PET-OMat-S (machine-learned potential) gives SrGaAlTe4 [P4/nbm] a lowest zone-centre optic mode frequency (negative when imaginary) of 38.67 cm-1.